Calculations on O vacancy in the vicinity of the a-Al2O3/a-HfO2 interface (site in the amorphous Al2O3 film, 0.5 Å off interface 2, bonds to 2 aluminum and 1 hafnium) with HSE06 (remark: one site in one model; this method missed its lab check) yield a 27Al isotropic hyperfine interaction at the main spin-bearing atom, charge state +1 of 672.3 MHz.